Calculated properties

A 2D sheet of Sb2SeTe2 (bilayer, parallel stacking, Se above subsurface Te) was studied in PBE+D3 (remark: doubtful), where its ionization energy equals 4.24 eV.
A sheet of Bi2Te3 was studied in DFT-HSE06, where its ionization energy equals 5.74 eV.
A 2D sheet of lead iodide (PbI2) was studied in r2SCAN+D3(BJ), where its ionization energy equals 6.60 eV.
Within HSE06@PBE, a sheet of PbBr2 (two layers, turned 180°, Br over Pb) is found to have an ionization energy of 7.54 eV.